r2SCAN on HSE06 geometries run on alpha-Al2O3 in R-3c, C on O's site next to Mg on Al's site, charge 0, spin 1/2, about C1 symmetry, nucleus: Al with 5 O at 1.87 to 1.98 Å and 1 C at 1.94 Å, 1.94 Å from the atom with the most spin (remark: the isotropic part lacks core polarization) finished: isotropic ²⁷Al HFCC = -42.2 MHz, ²⁷Al anisotropic hyperfine constant b (A∥ = a + 2b) = -0.64 MHz
r2SCAN on HSE06 geometries run on AlN, Mg at the Al position adjacent to C at the N position (Mg(Al)–C(N)), charge 0, spin 1, about Cs symmetry, nucleus: Al with 3 N at 1.85 to 1.88 Å and 1 C at 2.01 Å, 2.01 Å from the atom with the most spin, mean of 2 alike (remark: the ground state is unsure; the isotropic part lacks core polarization) finished: isotropic ²⁷Al HFCC = -6.82 MHz, ²⁷Al anisotropic hyperfine constant b (A∥ = a + 2b) = 6.37 MHz
hybrid DFT (HSE06) run on monoclinic HfO2, Al at the Hf position adjacent to Al at the Hf position (Al(Hf)–Al(Hf)), charge -1, spin 1/2, about C1 symmetry, nucleus: Al with 4 O at 1.84 to 1.88 Å, part of the defect, 2.62 Å from the atom with the most spin (remark: this charge is never the stable one; the isotropic part lacks core polarization) finished: isotropic ²⁷Al HFCC = -12.8 MHz, ²⁷Al anisotropic hyperfine constant b (A∥ = a + 2b) = 0.32 MHz
hybrid DFT (HSE06) run on monoclinic ZrO2, interstitial F adjacent to Al at the Zr position (F(i)–Al(Zr)), charge -1, spin 1/2, about C1 symmetry, nucleus: Al with 5 O at 1.83 to 2.14 Å, part of the defect, 3.62 Å from the atom with the most spin (remark: this charge is never the stable one; the isotropic part lacks core polarization) finished: isotropic ²⁷Al HFCC = -0.22 MHz, ²⁷Al anisotropic hyperfine constant b (A∥ = a + 2b) = 0.31 MHz